TiSnSe2Te2 in P2/m, neutral Sn-on-Ti antisite, 24-atom cell by PBEsol+DMFT → largest lasting moment of a d shell in the paramagnet 0.084 μB, largest instantaneous moment of a d shell 1.485 μB
HfNbAu(100) in P4/nmm, #129, 3.4 Å slab by PBEsol+DMFT → largest lasting moment of a d shell in the paramagnet 0.108 μB, largest instantaneous moment of a d shell 1.764 μB, mass enhancement of the quasiparticles 1.047
Ir<sub>3</sub>Co in Imm2, #44, gold-on-cobalt substitution, sublattice concentration 1/9 by PBEsol+DMFT → largest lasting moment of a d shell in the paramagnet 0.867 μB, largest instantaneous moment of a d shell 1.679 μB
Sc<sub>6</sub>MnAs<sub>2</sub> in P-62m, #189 by PBEsol+DMFT → largest lasting moment of a d shell in the paramagnet 0.229 μB, largest instantaneous moment of a d shell 2.112 μB
TaFeGe in P-62m, #189, aluminum-on-germanium substitution (next to 6 Fe and 3 Ta), 16.7% Al doping by PBEsol+DMFT (remark: doubtful: the result may owe much to the strain of another method's geometry) → largest lasting moment of a d shell in the paramagnet 1.316 μB, largest instantaneous moment of a d shell 2.037 μB
Co<sub>3</sub>PtNi<sub>2</sub>, (001) slab, ca. 10 Å thick, outermost cobalt exchanged for ruthenium by PBEsol+DMFT → largest lasting moment of a d shell in the paramagnet 1.061 μB, largest instantaneous moment of a d shell 1.740 μB, mass enhancement of the quasiparticles 2.262
AgCoF<sub>4</sub> in Cmmm, #65, zinc-on-cobalt substitution, sublattice concentration 1/4 by PBEsol+DMFT (remark: not the ground state; doubtful: the run may have ended in a false, metastable or unconverged electronic or spin state) → largest lasting moment of a d shell in the paramagnet 2.851 μB, largest instantaneous moment of a d shell 2.877 μB
TiIrSi in Pnma, #62, chromium-on-titanium substitution, sublattice concentration 1/8 by PBEsol+DMFT → largest lasting moment of a d shell in the paramagnet 2.876 μB, largest instantaneous moment of a d shell 3.275 μB
V2AlC MAX phase in P63/mmc, Li substituting for Al, 1 in 8 by PBEsol+DMFT → largest lasting moment of a d shell in the paramagnet 0.160 μB, largest instantaneous moment of a d shell 1.792 μB
TiTaCN in R3m, #160, neutral carbon-site vacancy, simulation box of 28 atoms by PBEsol+DMFT → largest lasting moment of a d shell in the paramagnet 0.077 μB, largest instantaneous moment of a d shell 1.513 μB
ScTiSi in P4/nmm by PBEsol+DMFT → largest lasting moment of a d shell in the paramagnet 0.275 μB, largest instantaneous moment of a d shell 1.657 μB, mass enhancement of the quasiparticles 1.206
Cr3Si-type Ti<sub>3</sub>Pt, yttrium-on-platinum substitution, 25% Y doping by PBEsol+DMFT → largest lasting moment of a d shell in the paramagnet 0.208 μB, largest instantaneous moment of a d shell 1.655 μB
RhCoCuAl3 in Amm2, (010) surface, 4.1 Å film by PBEsol+DMFT → largest lasting moment of a d shell in the paramagnet 0.288 μB, largest instantaneous moment of a d shell 1.394 μB, mass enhancement of the quasiparticles 1.307
nickel selenate in Cmcm, #63 by PBEsol+DMFT → largest lasting moment of a d shell in the paramagnet 1.870 μB, largest instantaneous moment of a d shell 1.908 μB
Nb<sub>2</sub>WMo<sub>6</sub> in C2/m, #12 by PBEsol+DMFT → largest lasting moment of a d shell in the paramagnet 0.068 μB, largest instantaneous moment of a d shell 1.754 μB, mass enhancement of the quasiparticles 1.083
GdFeSi in P4/nmm, #129 by PBEsol+DMFT → largest lasting moment of a d shell in the paramagnet 0.298 μB, largest instantaneous moment of a d shell 1.705 μB, mass enhancement of the quasiparticles 1.261